Simulation summary

- (100) Mg2CdZnSe4 surface in No. 121, 11.8 Å thin film: PBEsol ionization potential 5.96 eV
- Cs2BaCd2Te4 in C2/m, (010) surface, 4.7 Å film: HSE06 ionization potential 4.68 eV
- (11-20) Pb2SnSTe2 surface in No. 156, 11.0 Å thin film: LDA ionization potential 4.87 eV
- (110) AuSnInSe3 surface in No. 63, 11.5 Å thin film: GAM ionization potential 5.20 eV
- (010) gallium orthoniobate surface in No. 13, 5.6 Å thin film: r2SCAN+D3(BJ)-ATM (remark: doubtful: the cells may differ in a second way, such as a distortion that only some of them made, so their differences needn't come from the stated change) ionization potential 7.83 eV
- (010) Zn3SeTe2 surface in No. 9, 12.6 Å thin film: LDA ionization potential 5.35 eV
- BaMgY2O5 in Immm, (100) surface, 5.6 Å film: mBEEF ionization potential 4.09 eV
- (11-20) InAl3P3Sb surface in No. 160, 4.1 Å thin film: HSE06 ionization potential 6.07 eV
- (100) Cd4ZnS4Te surface in No. 119, 4.1 Å thin film: r²SCAN ionization potential 5.34 eV
- In4Se3S, nanosheet: LDA (remark: doubtful) ionization potential 6.18 eV
- (010) Ag2CdSiS3Se surface in No. 8, 11.7 Å thin film: MS0 ionization potential 6.03 eV
- (010) dicobalt diphosphate surface in No. 14, 4.8 Å thin film: r2SCAN+rVV10 (remark: not the ground state) ionization potential 6.40 eV
- CaMgSb2, (100)-oriented film, t_film ≈ 9 Å, surface ∥ parent {100}_tet, Cd replacing the outermost Mg: r²SCAN ionization potential 4.01 eV
- (11-20) Ga4NP2As surface in No. 156, 3.7 Å thin film: r2SCAN+D3(BJ)+SOC ionization potential 5.84 eV
- (110) NaSrAs surface in No. 216, 15.1 Å thin film: SOGGA ionization potential 3.57 eV
- Ag2GeSTe2 in Cmc21, (100) surface, 13.0 Å film: r²SCAN ionization potential 5.15 eV